crystal, symmetry, theory, remark, result
ScMnAl5, "P4/mmm, #123", r²SCAN, "With all its spins parallel, the crystal lies 12 meV per spin above this order in r2SCAN, which is far less than in the model. So its spins don't follow the model, and none of these values can be relied on", T_N 385 K; θ_CW -73 K; spin-wave bandwidth 209 meV; maximum spin-wave velocity 43 km/s
La4Mg3Co2, "P2/m, #10", r²SCAN, -, T_N 208 K; spin-wave bandwidth 510 meV
RbMn3AlO8, "Cm, #8", r2SCAN+U, -, T_N 49 K; θ_CW 23 K; maximum spin-wave velocity 2.2 km/s
Sr2YFe2AlO7, "Ima2, #46", r²SCAN, -, T_N 179 K; T_ord (mean field) 298 K; θ_CW -183 K; spin-wave bandwidth 48 meV; maximum spin-wave velocity 14 km/s